compound; case; functional; remark; result
amorphous In-Ga-Zn-O (In:Ga:Zn = 5:1:3); "In atom (bonded to 5 O; 3.89 Å from the defect) at an O vacancy holding two H (charge +2; as one H on metal and a hydroxyl; the missing O was bonded to 2 In and 1 Zn; nearest metals In at 2.0 Å, In at 2.1 Å, Zn at 2.3 Å, In at 3.2 Å and Zn at 3.3 Å)"; HSE06 on r2SCAN geometries; "such values missed their lab check, which had only other elements; a learned potential made the glass"; QCC C_Q for In-115 160 MHz
gaseous LiMe⁺; doublet, cation of: methyllithium; ωB97X-D3(BJ); -; "ZPE 0.876 eV; lowest harmonic vibrational frequency 247 cm⁻¹; ω_max (harmonic) 3255 cm⁻¹"